First-principles data

When C on Al's site next to Ga on Al's site in alpha-Al2O3 (R-3c) (charge 0, spin 1/2, about C1 symmetry, nucleus: O with 1 C at 1.39 Å and 3 Al at 1.96 to 2.17 Å, 1.39 Å from the atom with the most spin) is calculated with r2SCAN on HSE06 geometries (remark: this charge is never the stable one; in a test radical the isotropic part was over 25% off the all-electron value), the isotropic hyperfine interaction with the oxygen-17 nucleus is -21.3 MHz and the axial component of the ¹⁷O hyperfine tensor, (A∥ − A_iso)/2 is -13.7 MHz.
When S on O's site next to Ti on Hf's site in monoclinic HfO2 (P21/c) (charge -2, spin 1, on the O site with 3 Hf at a mean 2.08 Å, about C1 symmetry, nucleus: O with 3 Hf at 2.10 to 2.15 Å and 1 Ti at 2.22 Å, 2.22 Å from the atom with the most spin) is calculated with DD-PBE0 on HSE06 geometries, the isotropic hyperfine interaction with the oxygen-17 nucleus is 0.99 MHz, the axial component of the ¹⁷O hyperfine tensor, (A∥ − A_iso)/2 is 1.19 MHz and the ∫(ρ↑ − ρ↓) dV over the atom's Voronoi cell is 0.045 electrons.
When Pb on Zr's site in monoclinic ZrO2 (P21/c) (charge +1, spin 1/2, about C1 symmetry, nucleus: O with 3 Zr at 2.06 to 2.14 Å, 4.94 Å from the atom with the most spin) is calculated with PBEsol on HSE06 geometries, the isotropic hyperfine interaction with the oxygen-17 nucleus is -2.79 MHz, the axial component of the ¹⁷O hyperfine tensor, (A∥ − A_iso)/2 is -7.29 MHz, the ¹⁷O quadrupolar coupling constant CQ is 0.88 MHz and the ∫(ρ↑ − ρ↓) dV over the atom's Voronoi cell is 0.047 electrons.